Simulation summary

According to MACE-MPA-0 (machine-learned potential), Ga2Al2B2Sb3P3 (C2) has an enthalpy of formation of -0.06 eV/atom.
According to r2SCAN meta-GGA, LaScPt2Zn (I-4m2) has an enthalpy of formation of -1.08 eV/atom.
At the HSE06 hybrid DFT level, MgLa2 (Cmcm) shows an enthalpy of formation of -0.11 eV/atom.
At the DFT (PBEsol) level, ScRuNiIn (F-43m) shows an enthalpy of formation of -0.38 eV/atom.
At the DFT (PBEsol) level, Ga7N3Sb2As2 (P1) shows an enthalpy of formation of -0.12 eV/atom.
According to RPA@r²SCAN, Al4NAs2P (I-4) has an enthalpy of formation of -0.79 eV/atom.
At the HSE06 hybrid DFT level, MgSrCu2 (P6_3/mmc) (remark: doubtful: it includes the strain energy of another functional's geometry) shows an enthalpy of formation of -0.07 eV/atom.
At the r2SCAN meta-GGA level, La2Rh6BC (Fm-3m) shows an enthalpy of formation of -0.60 eV/atom.
At the MACE-MPA-0 (machine-learned potential) level, V6IrAu (Pm-3) shows an enthalpy of formation of -0.26 eV/atom.
According to r2SCAN meta-GGA, RhNiAl2 (Pmma) has an enthalpy of formation of -0.90 eV/atom.
At the HSE06 hybrid DFT level, LaPdBi2 (P4/nmm) shows an enthalpy of formation of -0.90 eV/atom.
At the BLYP level, Cs2NaIrO6 (Fm-3m) (remark: doubtful: it includes the strain energy of another functional's geometry) shows an enthalpy of formation of -1.08 eV/atom.
According to DFT (PBEsol), NaBaHgSb (F-43m) has an enthalpy of formation of -0.68 eV/atom.
According to DFT-LDA, SrCaAuSb (F-43m) has an enthalpy of formation of -0.94 eV/atom.
At the r2SCAN meta-GGA level, Ta2MoCO2 (Pm) shows an enthalpy of formation of -1.18 eV/atom.
According to DFT-LDA, BaAgGe3 (I4mm) has an enthalpy of formation of -0.43 eV/atom.
At the DFT-LDA level, ScHfSb (P4/nmm) (remark: doubtful: it includes the strain energy of another functional's geometry) shows an enthalpy of formation of -0.72 eV/atom.
At the r2SCAN meta-GGA level, LiTaSe2 (P-6m2) shows an enthalpy of formation of -1.07 eV/atom.
According to DFT-LDA, Ti3Nb3Pt2 (Pmm2) has an enthalpy of formation of -0.59 eV/atom.
According to HSE06 hybrid DFT, SrAg3Ga (I4mm) (remark: doubtful: it includes the strain energy of another functional's geometry) has an enthalpy of formation of -0.21 eV/atom.
At the r2SCAN meta-GGA level, Be2Zn4Se2Te3S (Cm) shows an enthalpy of formation of -0.69 eV/atom.
According to r2SCAN meta-GGA, Ca2Co3Cu (R-3m) has an enthalpy of formation of 0.09 eV/atom.
According to PET-MAD-S 1.6 (machine-learned potential), WRu2Cu (Pmmm) has an enthalpy of formation of 0.10 eV/atom.
At the rVV10 level, Ca3SbBrCl2 (P4/mmm) shows an enthalpy of formation of -1.98 eV/atom.
According to AM05, Ga2InAsSb2 (Imm2) (remark: doubtful: it includes the strain energy of another functional's geometry) has an enthalpy of formation of -0.14 eV/atom.
According to r2SCAN meta-GGA, MgBePb2As4 (I-4) has an enthalpy of formation of -0.18 eV/atom.
At the r²SCAN+rVV10 level, Be2Hg2Zn3Te7 (R3m) shows an enthalpy of formation of -0.35 eV/atom.
According to WC, BaSr2Mg (P4mm) (remark: doubtful: it includes the strain energy of another functional's geometry) has an enthalpy of formation of -0.02 eV/atom.
At the r²SCAN+rVV10 level, MgPd3Ag2 (P-3m1) shows an enthalpy of formation of -0.31 eV/atom.
At the DFT (PBEsol) level, LaPbO2Cl (I4mm) shows an enthalpy of formation of -2.39 eV/atom.
According to r2SCAN meta-GGA, RuPt2CuAl2 (P-4m2) has an enthalpy of formation of -0.30 eV/atom.
At the r²SCAN-L level, Sc2TeSe (R-3m) shows an enthalpy of formation of -1.46 eV/atom.